formula  symmetry  method  relative width of the superconducting gap distribution on the Fermi surface in r2SCAN, with any spin-orbit coupling correction [%]  clean-limit London penetration depth (r2SCAN, with any spin-orbit correction) [nm]  intrinsic coherence length ξ0 (r²SCAN, SOC-corrected where applicable) [nm]  twice the first moment of the Eliashberg function α²F(ω) [meV²]  r2SCAN logarithmically averaged phonon energy ħω_log, with the spin-orbit coupling correction if any [meV]
VMo₅B₄  P4/m  r²SCAN  34  49  122  686  28.6